{"formula": "In3PAsSb", "sg": "Cm", "xc": "GGA-PBEsol", "lowest optical phonon at the zone centre (negative if imaginary) [cm⁻¹]": 43.67}
{"formula": "vacancy-ordered double perovskite Cs2SnBr6", "sg": "Fm-3m", "xc": "GGA-PBEsol", "lowest optical phonon at the zone centre (negative if imaginary) [cm⁻¹]": 30.24}